First-principles data

[RPBE//r2SCAN+rVV10] bare TiN(100), bis(cyclopentadienyl)dihydridomolybdenum adsorbed, 1.16 nm² cell (remark: not checked against measurements; crowded by its periodic images; the adsorbed molecule has a nearly broken bond): adsorption energy of the intact molecule, negative when bound = 0.36 eV
[DFT-r2SCAN] tetragonal (P42/nmc) ZrO2:Sr with Sr at a cation-site fraction of 3.12% and compensating V_O at an O-site fraction of 1.56%, film constrained in plane to the (111) net of the polar phase, biaxially strained by -2%, own lowest-energy orientation, alloy modeled by one Zr31SrO63 SQS (remark: not checked against measurements; the tetragonal cell has distorted in this method): smallest pseudocubic lattice constant = 5.112 Å, intermediate-length cell edge in the pseudocubic setting = 5.117 Å, long-axis lattice parameter of the pseudocubic cell = 5.249 Å
[LC-ωPBE-D3(BJ)/SMD//B3LYP-D4] H2O + Si(OH)3(OP(O)(OH)2) → H3PO4 + Si(OH)4 (in water), 1 M undissociated species in pure water, implicit solvent only (remark: checked against only a few measurements): change in Gibbs energy on reaction at 25 °C = -5.6 kJ mol⁻¹
[rev-vdW-DF2] antiparallel bilayer HfSe2 with AbC AcB stacking, layers pressed together at 2 GPa, registry given from bottom to top, anions as capital letters (remark: not checked against measurements): calculated band gap = 0.41 eV
[harmonic transition-state theory on optB88-vdW//rev-vdW-DF2] RuO(Me-amd)* decomposition to RuO* and Me-amd* on Ru(10-15), Me-amd: N,N'-dimethylacetamidinate (remark: the same calculation in rev-vdW-DF2 missed its lab check on barriers; the barrier may be too low, as DFT didn't follow the whole path): 200 °C forward rate constant, log10(k/s⁻¹) = 5.2, 300 °C forward rate constant, log10(k/s⁻¹) = 6.6, 400 °C forward rate constant, log10(k/s⁻¹) = 7.6, 300 °C reverse rate constant per site at unit coverages, log10(k/s⁻¹) = 2.0
[r2SCAN+rVV10] Pca2₁ ZrO2 with 6.25% Mg on cation sites, compensated by vacancies on 3.12% of O sites, single-domain (111) epitaxial film at 0% in-plane biaxial strain, single Zr30Mg2O62 SQS, 1 ∥ long axis, 3 ∥ polarization defined relative to the fluorite phase (remark: not checked against measurements): C44 = 62 GPa, C55 = 66 GPa, C66 = 90 GPa
[ωB97M-V//ωB97X-D3(BJ)] gas-phase dissociative electron attachment e⁻ + InMe2(NSi2H6) → InMe2 + NSi2H6⁻ (remark: not checked against measurements): thermochemical reaction threshold ΔE(0 K) = 0.73 eV
[r2SCAN+rVV10] NO adsorption complex on Si0.5Ge0.5(100)-(2x1) at an hydrogen coverage of one atom per dimer atom, adsorbed without dissociation, 0.82/nm² (remark: one random arrangement of the alloy; at best metastable, as a reacted form is lower in r2SCAN+rVV10): adsorption-induced deformation energy of the surface = 0.00 eV, adsorbate preparation energy = 0.00 eV, interaction energy between the distorted adsorbate and distorted surface = -0.23 eV, change in nonlocal dispersion energy on adsorption = -0.13 eV, adsorption-induced change in zero-point energy = 0.02 eV, highest harmonic vibrational frequency of the adsorbate = 1849 cm-1